Computed values

compound; space group; case; observed; functional; remark; surface energy γ [J/m²]
AuIn2; Fm-3m; (111) surface, 3.8 Å film; -; r²SCAN; doubtful: it includes the strain energy of another functional's geometry; 0.6
nickel monophosphide; Pbca; (010) slab, 3.4 Å film; -; GGA-PBE; doubtful: it includes the strain energy of another functional's geometry; 0.7
tetragonal strontium carbide; -; (110) slab, 8.7 Å film; -; r²SCAN; -; 0.4
In1 O3 Sc1; C2/m; (100) slab, 11.5 Å film; -; GGA-PBEsol; -; 1.0
B20 PtAl; -; (110) slab, 10.3 Å film; -; MEAM (force field); -; 1.9
trigonal tellurium; -; (0001) slab, 6.0 Å film; -; GGA-PBEsol; doubtful: it includes the strain energy of another functional's geometry; 0.3
Au1 Cd1 Mg2; Fm-3m; (110) slab, 7.1 Å film; -; PBE+D3(BJ); doubtful: it includes the strain energy of another functional's geometry; 1.1
orthorhombic zinc monoarsenide; -; (010) slab, 7.3 Å film; -; GGA-PBE; -; 0.5
wurtzite gallium phosphide; P6_3mc; (11-20) slab, 5.8 Å film; GaP (F-43m): surface energy = 1.5 J/m² (single crystal, (110) face, indentation bend fracture); MACE-MPA-0+D3(BJ) (machine-learned potential); -; 0.9
As2 In6 P3 Sb1; P31m; (10-10) slab, 19.5 Å film; -; revPBE+D3(BJ); doubtful: it includes the strain energy of another functional's geometry; 0.7
silver bifluoride; R-3m; (11-20) slab, 7.4 Å film; -; LDA; doubtful: it includes the strain energy of another functional's geometry; 0.3
L12 Fe3Pd; -; (111) slab, 4.3 Å film; -; r²SCAN; doubtful: it includes the strain energy of another functional's geometry; 2.0
Co1 Cu1; C2/m; (100) slab, 4.0 Å film; -; MEAM (force field); -; 1.4
tungsten mononitride; P6_3/mmc; (10-10) slab, 4.9 Å film; -; GGA-PBEsol; -; 1.5
C2 F1 Sc3; P-3m1; (11-20) slab, 9.9 Å film; -; GGA-PBEsol; -; 2.1
beta1-NiZn; P4/mmm; (110) slab, 5.7 Å film; -; LDA; doubtful: it includes the strain energy of another functional's geometry; 2.5
Al1 As2 In2 Sb1; Imm2; (010) slab, 8.6 Å film; -; PBE+D3; doubtful: it includes the strain energy of another functional's geometry; 0.7
aluminum monoxycarbide; P-6m2; (11-20) slab, 6.9 Å film; -; GGA-PBE; -; 1.2
Co1 Fe2 Ni1; Imm2; (100) slab, 6.2 Å film; -; PET-OMat-S (machine-learned potential); -; 2.3
Co1 Pd1; R-3m; (10-10) slab, 5.3 Å film; -; GGA-PBEsol; -; 2.1
rock-salt barium sulfide; Fm-3m; (110) slab, 20.2 Å film; -; GGA-PBE; doubtful: it includes the strain energy of another functional's geometry; 0.7
Cs2MoTlF6; Fm-3m; (110) surface, 13.5 Å film; -; r2SCAN+D3(BJ); doubtful: it includes the strain energy of another functional's geometry; 0.3
L21 Ru2FeSn; -; (110) slab, 6.5 Å film; -; SevenNet-l3i5 (machine-learned potential); -; 1.6
CsScF4; I-4m2; (100) surface, 8.1 Å film; -; GGA-PBEsol; -; -0.1
zinc-blende aluminum arsenide; -; (110) slab, 10.1 Å film; -; r²SCAN; doubtful: it includes the strain energy of another functional's geometry; 0.9
ordered Hf0.5Zr0.5S2; I-4m2; (100) slab, 7.6 Å film; -; MACE-MPA-0 (machine-learned potential); -; 0.3
FeNiB2; Pmn21; (010) surface, 10.1 Å film; -; GGA-PBE; doubtful: it includes the strain energy of another functional's geometry; 2.7
Ag1 Co1 V1; Imm2; (100) slab, 5.9 Å film; -; GGA-PBE; doubtful; 1.9
BaAg2SnSe4; I222; (010) surface, 11.6 Å film; -; r2SCAN+rVV10; doubtful: it includes the strain energy of another functional's geometry; 0.4
rock-salt AgCl; Fm-3m; (110) surface, 9.6 Å film; -; GGA-PBE; doubtful: it includes the strain energy of another functional's geometry; 0.2
antifluorite magnesium stannide; Fm-3m; (111) slab, 7.9 Å film; -; PET-OMat-S (machine-learned potential); -; 0.4
Mg1 Te3; P-42_1m; (100) slab, 3.9 Å film; -; GGA-PBEsol; -; 0.3